(11-20)-oriented Tc3Fe2Si3 surface (No. 193) | DFT-r2SCAN | work function: 4.85 eV
ScRh4Si2 (Pnma), (210) surface | DFT-r2SCAN | work function: 3.93 eV
(10-13)-oriented Cu2HfGa surface (No. 194) | DFT-r2SCAN | work function: 4.30 eV
(210)-oriented Ba2InBi3 surface (No. 62) | DFT-r2SCAN | work function: 3.45 eV
(112)-oriented ZrTi2Ga4 surface (No. 139) | DFT-r2SCAN | work function: 4.09 eV
(120)-oriented Rb3W2N5 surface (No. 80) | DFT-r2SCAN | work function: 3.69 eV
(111)-oriented Sc2ZrAg surface (No. 225) | DFT-r2SCAN | work function: 3.39 eV
(100)-oriented KAu2Bi4 surface (No. 136) | r2SCAN+rVV10 | work function: 3.29 eV